Computed values

compound & case & functional & remark & result \\
\hline
tetragonal P42/nmc Hf$_{0.5}$Zr$_{0.5}$O$_2$ (100) film sandwiched between Pt(110) electrodes under short-circuit conditions & 8 cation planes thick, ordered alloy, clamped to the polar phase's lattice, pseudocubic indices, fourfold axis in the plane along the polar phase's long axis, fcc Pt strained to fit the film, abrupt single-domain model & RPBE on r2SCAN+rVV10 geometries & not checked against measurements; the electrode is strained by up to 5.7%; an electrode reconstructed; an electrode reconstructed in the reference capacitor & energy difference ΔE with respect to the equivalent polar-film capacitor 16 meV per formula unit; interface-and-field contribution to the energy relative to the polar capacitor -0.46 J/m² \\
P42/nmc-phase Hf$_{0.5}$Zr$_{0.5}$O$_2$(100) slab between two N-terminated TiN(111) contacts held at the same potential & 8 cation planes thick, ordered alloy, clamped to the polar phase's lattice, pseudocubic indices, fourfold axis in the plane along the polar phase's long axis, rock-salt TiN strained to fit the film, abrupt single-domain model & r2SCAN+rVV10 & not checked against measurements; the film didn't stay uniform, so its phase and any polarization are only the starting ones; an electrode reconstructed; an electrode reconstructed in the reference capacitor & energy difference ΔE with respect to the equivalent polar-film capacitor 73 meV per formula unit \\